Calculated properties

| Compound | Symmetry | Theory | Calculated absorption edge offset above E_g [eV] | Direct absorption edge (α = 10 μm⁻¹) [eV] | α_direct at λ = 589 nm [per μm] | Maximum theoretical PV efficiency for a 0.5-micrometer-thick absorber (direct absorption only) [%] |
|---|---|---|---|---|---|---|
| francium manganese vanadium sulfide Fr2MnVS4 | C2/c, no. 15 | r2SCAN+rVV10 shifted to the HSE06 gap | 0.31 | 2.26 | 0.00 | 11.2 |
| Cu2Br3Cl | C2/m, no. 12 | r2SCAN+rVV10 shifted to the HSE06 gap | 0.61 | 2.33 | 0.00 | 12.7 |